Calculated properties

r2SCAN+rVV10//rev-vdW-DF2 gives NH3* dissociation into NH2* + H* on the Ru(0001) surface at an acac coverage of 1.9 nm⁻² (1.59 nm² cell, acac: acetylacetonate) (remark: the same calculation in rev-vdW-DF2 missed its lab check on clean surfaces' barriers; the barrier may be too high, as the path starts above the reactants' lowest state) a forward barrier Ea,fwd, referenced to the adsorbed reactant of 1.84 eV and a reverse barrier referenced to the products adsorbed separately of 1.56 eV.